When neutral antisite Mo on the Ir sublattice (Mo(Ir)) (site 2 of 3) in Ir5CrMo2 (Amm2) (supercell of 32 atoms) is calculated with DFT (r2SCAN), the density of states within about 0.4 eV of the Fermi energy is 0.693 states/eV per atom.

When BiBa4I5 (Immm) is calculated with hybrid DFT (HSE06), the calculated band gap is 1.86 eV.

When a (100)-oriented Pb5Se2Te3 surface (I4/mmm) (4.5 Å thin film) is calculated with DFT (PBEsol), the valence band maximum below the vacuum level is 4.74 eV.

When a two-dimensional (2D) nanosheet of TiHf3S4Se4 (Pm) (2 ML) is calculated with rev-vdW-DF2, the electron affinity χ is 5.58 eV.